compound  space group  system  functional  remark  result
Si0.5Ge0.5(100)-(2×1):H surface (initially one H per dimer atom) with HCl added at a coverage of 1.6 nm⁻²  -  recoil ejection of H from the surface, kick along the outward normal to the H atom, which has 1 H-Ge bond to the surface and lies 0.49 Å below the highest atom, 1.22 nm² cell at 0 K  r2SCAN molecular dynamics  not checked against measurements  outward kinetic energy left to the H once it has escaped (estimated after a recoil of 3.315 eV) 0.09 eV; outward kinetic energy left to the H once it has escaped (estimated after a recoil of 4.739 eV) 1.54 eV
θ-alumina  -  H-vacancy pair (H_i–V_Al), charge 0, spin 1, on the Al site with 4 O at a mean 1.77 Å, about C1 symmetry, nucleus: Al with 6 O at 1.81 to 1.97 Å, part of the defect, 3.53 Å from the atom with the most spin  hybrid DFT (HSE06)  the isotropic part lacks core polarization  isotropic ²⁷Al hyperfine coupling a -12.6 MHz; axial ²⁷Al hyperfine coupling b (A∥ = a + 2b) 0.39 MHz
CaF2  Fm-3m  Au on Ca's site, with the pure elements as reservoirs  hybrid DFT (HSE06)  not checked against measurements  formation energy with Fermi level at valence band top (charge -1) 14.72 eV; formation energy with Fermi level at valence band top (charge -3) 29.01 eV
[Mn(NO3)2(H2O)4] (solvent: water)  -  pentagonal bipyramidal, sextet, ligand bound by 3 O; ligand, in any protonation state: nitrate  B3LYP-D4/C-PCM with no outer waters  -  highest harmonic wavenumber 3834 cm-1
4H-silicon carbide  -  O-Mg pair (O_i–Mg_Si), in its lowest form at each charge  DD-r2SCAN  not checked against measurements  transition level above valence band (-1/-2) 2.58 eV; pressure coefficient of the transition level's height above the valence band (-1/-2) 5 meV/GPa; pressure coefficient of the transition level's depth below the conduction band (-1/-2) -2 meV/GPa
short-circuited Ir(110)/ZrO2(001)/Ir(110) capacitor with a polar Pca2_1 film  -  8 cation planes thick, fcc Ir strained to fit the film, abrupt single-domain model, polarization counted from cubic fluorite, polarized from bottom to top, with one O moved from the film's outermost layer into the electrode at the top interface, one per 80 Å², neutral cell, planes counted from the interface that the polarization points away from  r2SCAN+rVV10  not checked against measurements; an electrode reconstructed; the defect may be spread over several sites  density of states at the Fermi level in cation plane 7 0.0040 per eV per cation; density of states at the Fermi level in cation plane 8 0.080 per eV per cation
niobium diboride  P6/mmm, #191  Ir diffusion by exchange with a vacancy, on Nb's site, paired with a vacancy of Nb  optB86b-vdW on r2SCAN geometries  not checked against measurements; an upper bound; activation energies built on it missed their lab check  migration barrier (within the (001) plane) 4.51 eV; upper bound on the migration barrier (in all three dimensions) 7.65 eV; top of the highest hop in which the guest moves (above the lowest guest-vacancy pair) 1.50 eV
SiMe3Cl adsorbed on GaN(0001), with three F for every four top Ga atoms  -  coverage 0.95 per nm², intact  HSE06-D3//r2SCAN+rVV10  not checked against measurements; the slab has an unscreened polarization field; at best metastable, as a reacted form is lower in r2SCAN+rVV10; a bond of the surface opens  adsorption energy (negative if bound) -1.66 eV
hydroxylated cubic bixbyite Y2O3(111) with 3.1 bridging OH groups per nm²  -  reaction O-H* + ZnEt2 → O-ZnEt* + C2H6 (first ligand exchange), 1.94 nm² cell  r2SCAN+rVV10  this method missed its lab check on barriers  activation barrier (from the adsorbed state) 1.06 eV; transition-state energy (relative to the separated reactants) -0.39 eV; reverse barrier (from the adsorbed products) 1.12 eV; overall barrier (largest rise from any state to a later one, desorption included) 1.06 eV
a-InGaO (In:Ga = 1:1)  -  O atom (of a hydroxyl; neighbours Ga at 1.83 Å (which has 4 O), In at 2.16 Å (6 O), In at 2.26 Å (7 O); H at 1.110 Å; 1.11 Å from the defect) at interstitial H (charge +1; as a hydroxyl; nearest metals Ga at 2.4 Å, Ga at 2.5 Å, In at 2.6 Å, In at 2.6 Å and In at 2.7 Å)  r2SCAN ΔSCF  a learned potential made the glass; without the cell's charged background, about 0.2 eV higher per unit of positive charge  core-level O 1s binding-energy shift (relative to its element's mean in the defect-free film) 0.79 eV
heavily tellurium-doped β-Ga2O3 (C2/m) with dopants occupying 4.17% of the gallium sites (1.6×10²¹ atoms/cm³)  -  periodic array of neutral dopants, site beside 6 O, at the undoped r2SCAN lattice, site symmetry m, no spin-orbit coupling  TASK on r2SCAN geometries  not checked against measurements; another form is close in energy, and other methods may prefer it  calculated mean energy of the majority-spin Te p level in the gap (above the valence band edge) 3.60 eV; calculated bottom of the majority-spin Te p level in the gap (above the valence band edge) 3.47 eV; calculated top of the majority-spin Te p level in the gap (above the valence band edge) 3.68 eV; filling of the majority-spin Te p level in the gap 100 %; share on Te of the majority-spin Te p level in the gap 54 %
amorphous InGaZnO4 quenched at 3 K/ps  -  Ga atom (bonded to 4 O; 3.95 Å from the defect) at an O vacancy (charge +2; the missing O was bonded to 1 Ga and 2 Zn; nearest metals Zn at 2.2 Å, Ga at 2.7 Å, Zn at 2.8 Å, Zn at 3.0 Å and Ga at 3.5 Å)  DFT (r2SCAN)  not checked against measurements; a learned potential made the glass; includes a lasting rearrangement of the glass; without the cell's charged background, about 0.2 eV higher per unit of positive charge; with the core hole its sign may differ  initial-state Ga 1s binding-energy shift (relative to its element's mean in the defect-free film) -0.30 eV; initial-state Ga 1s binding-energy shift (relative to the same atom without the defect) 0.02 eV